amorphous InGaZnO4 (cooled at 3 K/ps), O atom (neighbours Ga at 1.87 Å (which has 4 O), Zn at 1.97 Å (4 O), In at 2.07 Å (4 O); 3.95 Å from the defect) at an O vacancy holding two H (charge +1; as H2; the missing O was bonded to 1 In, 1 Ga and 1 Zn; nearest metals In at 2.1 Å, Zn at 2.4 Å, Zn at 2.9 Å, Ga at 3.0 Å and Ga at 3.2 Å)
functional: DFT (r2SCAN)
remark: a learned potential made the glass; it may ionize in a larger cell; this form is never the stable one in HSE06
net s spin on the atom (in its PAW sphere): 0.006 electrons
net p spin on the atom (in its PAW sphere): 0.058 electrons

a-SiO2 surface, OH coverage 4.1 nm⁻², etch step (*O)3Si(OH) + HF(g) + H2O(g) → (*O)2SiF(OH) + *OH + H2O(g) (HF breaking the Si-O back bond, with H2O as the proton's relay), site with one Si atom initially bonded to four O atoms (1.59, 1.61, 1.64, 1.65 Å), 1.45 nm² surface cell
functional: r²SCAN+rVV10
remark: one patch of a glass that a learned potential made; one site of one small amorphous model; the surface is metastable, as it has a lower form
zero-point correction to the activation barrier (from the adsorbed state): 0.00 eV
zero-point correction to the transition-state energy (relative to the separated reactants): 0.18 eV
zero-point correction to the co-adsorption energy of both molecules before reaction: 0.18 eV
zero-point correction to the reaction energy (from the separated reactants to the separated products): 0.07 eV